Calculated properties

crystal; symmetry; case; theory; remark; result
CdAuSr; Pnma; relaxed using the r2SCAN functional, b the shortest axis and c the longest; LAK; -; ballistic conductance per area (across the (111) plane) 0.434 ×10¹⁵ S/m²
ionizing collision of an electron with a free SnH(NH2)3 molecule producing Sn(NH2)3 + H⁺ + 2e; -; -; B2GP-PLYP-D3(BJ)//ωB97X-D3(BJ); not checked against measurements; thermochemical threshold energy at 0 K 16.46 eV